{"formula": "Sc3GeTe2", "sg": "C2/c", "case": "(010) surface, 18.1 Å film", "xc": "HSE", "density of states within about 0.2 eV of the Fermi level [states/eV per atom]": 0.359}
{"formula": "RhRuCaAs2(100) surface", "sg": "No. 119", "case": "6.1 Å thin film", "xc": "GGA-PBEsol", "density of states within about 0.2 eV of the Fermi level [states/eV per atom]": 0.444}
{"formula": "CoNi2Cu", "sg": "P4/mmm", "case": "(110) surface, 3.5 Å film", "xc": "HSE12s", "remark": "doubtful: the cells may be in different spin or electronic states, so their differences needn't come from the stated change", "density of states within about 0.2 eV of the Fermi level [states/eV per atom]": 0.168, "spin polarisation near the Fermi level [%]": -3.79, "largest spin moment on one atom [μB]": 2.471}
{"formula": "AuPdSb2(10-10) surface", "sg": "No. 164", "case": "11.1 Å thin film", "xc": "MS-B86bl", "remark": "doubtful", "density of states within about 0.2 eV of the Fermi level [states/eV per atom]": 0.457}
{"formula": "Ti6CSb2", "sg": "Fm-3m", "case": "(111) surface, 19.1 Å film", "xc": "SOGGA", "density of states within about 0.2 eV of the Fermi level [states/eV per atom]": 1.070}
{"formula": "In2Rh", "sg": "No. 225", "xc": "LDA", "density of states within about 0.2 eV of the Fermi level [states/eV per atom]": 0.499, "mean Fermi velocity [10⁵ m/s]": 8.675, "shear modulus (Hill average) [GPa]": 32.93, "Young's modulus (Hill average) [GPa]": 90.42, "elastic constant C11 [GPa]": 161.7, "elastic constant C12 [GPa]": 97.26}
{"formula": "InAgZr2(110) surface", "sg": "No. 123", "case": "6.6 Å thin film", "xc": "r²SCAN", "density of states within about 0.2 eV of the Fermi level [states/eV per atom]": 0.894}
{"formula": "InCuPtHf(110) surface", "sg": "No. 216", "case": "9.1 Å thin film", "xc": "r2SCAN+SOC", "remark": "doubtful", "density of states within about 0.2 eV of the Fermi level [states/eV per atom]": 0.486}
{"formula": "Co2Fe6N", "case": "thin (101)-oriented layer, thickness t ≈ 8 Å (ordered-cell indices), Mn substitution at the outermost Co sites", "xc": "r²SCAN", "density of states within about 0.2 eV of the Fermi level [states/eV per atom]": 0.548, "spin polarisation near the Fermi level [%]": -34.39, "largest spin moment on one atom [μB]": 4.176}
{"formula": "CuZrLa(001) surface", "sg": "No. 63", "case": "9.9 Å thin film", "xc": "r2SCAN+D3(BJ)", "density of states within about 0.2 eV of the Fermi level [states/eV per atom]": 1.024}
{"formula": "Ag3Pt2", "case": "thin (110)-oriented layer, t_film ≈ 9 Å, surface ∥ parent {210}_cubic, outermost Ag → Li", "xc": "HSE", "density of states within about 0.2 eV of the Fermi level [states/eV per atom]": 0.436}
{"formula": "Ti2VMo2", "case": "(0001) film, about 14 Å thick (on the ordered crystal's own axes)", "xc": "WC", "density of states within about 0.2 eV of the Fermi level [states/eV per atom]": 1.233}
{"formula": "CuPtMg4(100) surface", "sg": "No. 97", "case": "6.4 Å thin film", "xc": "r²SCAN", "remark": "doubtful", "density of states within about 0.2 eV of the Fermi level [states/eV per atom]": 0.377}
{"formula": "Ir5Pt", "sg": "Cmmm", "case": "(010) surface, 17.3 Å film", "xc": "r2SCAN+SOC", "density of states within about 0.2 eV of the Fermi level [states/eV per atom]": 1.073}
{"formula": "Hf2ZrNi", "sg": "P4/mmm", "case": "(110) surface, 6.7 Å film", "xc": "GGA-PBEsol", "density of states within about 0.2 eV of the Fermi level [states/eV per atom]": 1.269}
{"formula": "MoTa3", "sg": "No. 129", "xc": "r2SCAN+SOC", "density of states within about 0.2 eV of the Fermi level [states/eV per atom]": 1.070}
{"formula": "InPd2BaGe", "sg": "No. 129", "xc": "r²SCAN", "density of states within about 0.2 eV of the Fermi level [states/eV per atom]": 0.595}
{"formula": "InAg5Au4(100) surface", "sg": "No. 12", "case": "14.5 Å thin film", "xc": "WC", "density of states within about 0.2 eV of the Fermi level [states/eV per atom]": 0.286}
{"formula": "MnTi4Zr", "sg": "No. 12", "xc": "HSE", "density of states within about 0.2 eV of the Fermi level [states/eV per atom]": 0.486}
{"formula": "Cr4N(010) surface", "sg": "No. 43", "case": "9.2 Å thin film", "xc": "HISS", "density of states within about 0.2 eV of the Fermi level [states/eV per atom]": 0.368}
{"formula": "BaInP", "case": "(100) film, about 8 Å thick (on the ordered crystal's own axes)", "xc": "BEEF-vdW", "remark": "doubtful", "density of states within about 0.2 eV of the Fermi level [states/eV per atom]": 0.342}
{"formula": "VSiTe", "sg": "No. 129", "case": "freestanding sheet, number of layers: 3", "xc": "rVV10", "density of states within about 0.2 eV of the Fermi level [states/eV per atom]": 0.682}
{"formula": "monoclinic NiNaO2(100) surface", "case": "7.5 Å thin film", "xc": "LDA", "density of states within about 0.2 eV of the Fermi level [states/eV per atom]": 0.307, "spin polarisation near the Fermi level [%]": -35.78, "largest spin moment on one atom [μB]": 0.724}
{"formula": "LuZnSn2", "case": "(100) film, about 8 Å thick", "xc": "WC", "remark": "doubtful", "density of states within about 0.2 eV of the Fermi level [states/eV per atom]": 0.620}